Simulation summary

Task: estimate the WC result for the (11-20) facet of KSrSb [No. 194] (d_slab = 11.5 Å).
Answer: CBM depth below vacuum 2.6 eV

Q: What does hybrid DFT (HSE06) give for the (110) facet of bismuth niobate (BiNbO4) [No. 36] (d_slab = 3.8 Å)?
A: The CBM depth below vacuum is 3.5 eV.

Task: estimate the DFT (r2SCAN) result for the (001) facet of LiFeSn2O6 [No. 15] (d_slab = 5.5 Å) (remark: not the ground state).
Answer: CBM depth below vacuum 4.9 eV

Q: What does PBEsol+U+D3 give for the (11-20) surface of Sr2CuO2Br [R-3m] (8.0 Å film)?
A: The CBM depth below vacuum is 1.1 eV.

Q: What does DFT (LDA) give for the (100) facet of Rb4GaI5 [No. 79] (d_slab = 11.2 Å)?
A: The CBM depth below vacuum is 1.7 eV.

Task: estimate the DFT (r2SCAN) result for the (100) surface of Sn2Te5 [C2/m] (5.8 Å film).
Answer: CBM depth below vacuum 3.6 eV

Q: What does PBEsol+D3(BJ) give for the (10-11) surface of Sr3Bi2 [R-3c] (10.4 Å film)?
A: The CBM depth below vacuum is 2.9 eV.

Task: estimate the hybrid DFT (HSE06) result for the (010) facet of double perovskite Sr2LuBiO6 (d_slab = 5.9 Å).
Answer: CBM depth below vacuum 3.2 eV